DFT results

tetragonal AgMg2 [I4/mmm], Cd_{Mg} defect, 1 in 18
functional: PBE
remark: doubtful
DOS within ~0.4 eV of E_F: 0.215 states/eV per atom

hexagonal PbHgTi4C2 [P-6m2]
functional: PBE
DOS within ~0.4 eV of E_F: 0.508 states/eV per atom

monoclinic Pt2HfS5Te [Cm]
functional: r²SCAN+D3(BJ)
remark: doubtful
DOS within ~0.4 eV of E_F: 0.159 states/eV per atom

hexagonal SiC (11-20) surface [P63/mmc], 5.7 Å film
functional: revPBE
remark: doubtful
DOS within ~0.4 eV of E_F: 0.088 states/eV per atom

trigonal MoVS2Se2 [P3m1]
functional: PBE+D3(BJ)
DOS within ~0.4 eV of E_F: 0.290 states/eV per atom
spin polarization near E_F: -20.73 %
highest spin moment of any atom: 0.728 μ_B

pyrite CuS2, Se_{S} defect, 1 in 16
functional: MS2
DOS within ~0.4 eV of E_F: 0.512 states/eV per atom

trigonal Ta2W2S3Se5 [P3m1]
functional: r2SCAN
DOS within ~0.4 eV of E_F: 0.352 states/eV per atom

rhombohedral In4AsSb3 [R3m]
functional: PBEsol
remark: doubtful
DOS within ~0.4 eV of E_F: 0.058 states/eV per atom

cubic Hf4C3N [Pm-3m]
functional: TPSS
DOS within ~0.4 eV of E_F: 0.192 states/eV per atom

orthorhombic TaNbSi2 [Pmm2]
functional: WC
DOS within ~0.4 eV of E_F: 0.407 states/eV per atom

Hf2ZrTaO8 [Amm2], neutral O vacancy (site 6 of 6), 24-atom cell
functional: r2SCAN
remark: doubtful
DOS within ~0.4 eV of E_F: 0.211 states/eV per atom

monoclinic VWNb2O8 [P2/m]
functional: r2SCAN
DOS within ~0.4 eV of E_F: 0.386 states/eV per atom
spin polarization near E_F: 33.67 %
highest spin moment of any atom: 1.252 μ_B